Simulation summary

| formula | space group | method | states at the Fermi level [per eV per atom] |
|---|---|---|---|
| Fe3Rh4Zn | Pmmm | DFT (r2SCAN) | 0.30 |